Calculated properties

YAlO3 (Pnma), +0.5% biaxial strain in the (001) plane by DFT-HSE06 => maximum distance from Al to its first-shell neighbors 1.928 angstrom, ε_⊥ (normal to the (001) plane) -0.356 %
Pb2FeNbO6 (Fm-3m) by DFT-PBEsol (remark: not the ground state) => net magnetization 0.48 μB per atom